ordered Hf0.5Ti0.5N (P4/mmm, no. 123), at 2 GPa | PBE | calculated band gap 0.0 eV
Pb3HfZr2O9 (P3m1), +1.5% biaxial strain in the (0001) plane | HSE06@PBE | calculated band gap 4.1 eV